PBEsol+DMFT gives HfCoNiSi<sub>3</sub> in R3m, no. 160 (+1.5% biaxial strain parallel to (0001)) a largest lasting moment of a d shell in the paramagnet of 0.052 μB, a largest instantaneous moment of a d shell of 1.326 μB and a mass enhancement of the quasiparticles of 1.073.